Simulation summary

Compound & Case & Theory & Mean bond length of O [Å] \\
\hline
vacancy-compensated K-doped ZrO$_{2}$ (monoclinic, P21/c) with 6.25% K on cation sites and 4.69% vacancies on O sites & stress-free, one quasi-random Zr30K2O61 cell & r²SCAN+rVV10 & 2.134 \\